DFT results

| formula | space group | system | theory | remark | ΔE_sub [eV] |
|---|---|---|---|---|---|
| tetragonal AlN | P4₂/mnm | Sc_Al center, 1 in 32 | PET-MAD-S 1.6 (machine-learned potential) | - | -0.08 |
| hexagonal CaHSBr | P6₃mc | Se_Br center, 1 in 18 | PBEsol | - | 2.76 |
| Ag2Zn7 | P-31m | Ni substituting for Ag, 1 in 6 | PBEsol | - | -0.34 |
| triclinic In₃Ga₄As₂Sb₅ | P1 | Ge_As center (next to 3 Ga and 1 In), 1 in 4 | r2SCAN | doubtful | 0.87 |
| tetragonal SrTiO3 | I4/mcm | Mg substituting for Sr, 1 in 8 | vdW-DF3-opt1 | - | 2.92 |
| orthorhombic TiGe₃O₈ | Pmmm | Ga_Ge center (site 2 of 3), 1 in 9 | SevenNet-0 (machine-learned potential) | - | 0.74 |
| tetragonal Au₃Ag | I4/mmm | Li_Au center (site 1 of 2), 1 in 24 | PBEsol | - | -1.07 |
| tetragonal AgGa₂Se₄ | P-42m | Cu_Ag center, 1 in 4 | SevenNet-l3i5 (machine-learned potential) | - | -0.25 |
| Zr₃AlC₂ MAX phase | - | Mn_Zr center (6-fold site), 1 in 18 | r2SCAN | - | 4.58 |
| tetragonal HfNiAl₅ | P4/mmm | Sc_Hf center, 1 in 4 | r2SCAN+rVV10 | - | -0.46 |
| cubic Cu₃AsS₄ | P-43m | In_Cu center, 1 in 12 | LDA | doubtful: it includes the strain energy of another functional's geometry | 0.03 |
| trigonal Hf₂Pd₃In | P-3m1 | Mg_In center, 1 in 6 | PBEsol | - | 0.04 |
| triclinic Ca₄TiN₄ | P-1 | Bi_Ti center, 1 in 4 | MACE-MPA-0+D3(BJ) (machine-learned potential) | - | 5.67 |
| orthorhombic Ba₂SiO₄ | - | Na_Ba center (20-fold site), 1 in 8 | LDA | doubtful: it includes the strain energy of another functional's geometry | 5.29 |
| rhombohedral Cs₂K₂ZnSb₂ | R-3m | Te_Sb center, 1 in 8 | PET-OMat-S (machine-learned potential) | - | -0.81 |
| Nb5Si3 | P63/mcm | Mn substituting for Nb (8-fold site), 1 in 20 | r2SCAN+rVV10 | - | 0.60 |
| K2NiF4-type Ca₂SiO₄ | - | Pb_Si center, 1 in 5 | PET-OMat-S (machine-learned potential) | - | 7.94 |
| rhombohedral Ti₂RhC | R-3m | S_C center, 1 in 7 | r2SCAN | - | -0.05 |
| orthorhombic Au₂GaSn₂ | Cmc2₁ | In_Ga center, 1 in 6 | r2SCAN | - | 0.03 |
| rhombohedral Ca₂PdAl₃ | R-3m | Ga_Al center, 1 in 12 | PBEsol | - | -0.21 |
| CdZn3STe3 | Pm | Br substituting for Te (site 3 of 6), 1 in 12 | LDA | - | 0.16 |
| AuCuSn2 | P1 | Ge substituting for Sn (site 3 of 6), 1 in 12 | PBEsol | - | 0.44 |
| hexagonal PdAuAg₆ | P-6m2 | Zn_Au center, 1 in 6 | r2SCAN+SOC | - | 0.14 |
| Y2HfO5 | C2/c | Ta substituting for Hf, 1 in 4 | r2SCAN | doubtful | 3.17 |